First-principles data

- Ba<sub>3</sub>In<sub>2</sub>P<sub>4</sub> [C2/c], Cd<sub>In</sub> center, on 1 of 8 sublattice sites: hybrid DFT (HSE06) substitution energy E<sub>sub</sub> 1.2 eV
- CuCoAs [P4/nmm], Bi<sub>As</sub> center, on 1 of 8 sublattice sites: DFT (r2SCAN) substitution energy E<sub>sub</sub> 1.6 eV
- Ca<sub>2</sub>Zn<sub>3</sub>Al [P6<sub>3</sub>/mmc], Mg<sub>Zn</sub> center, on 1 of 18 sublattice sites: DFT (r2SCAN) substitution energy E<sub>sub</sub> 0.4 eV
- Mg<sub>9</sub>In<sub>4</sub> [I4/m], Ca<sub>Mg</sub> center (site 3 of 3), on 1 of 27 sublattice sites: mBEEF (remark: doubtful: it includes the strain energy of another functional's geometry) substitution energy E<sub>sub</sub> -0.1 eV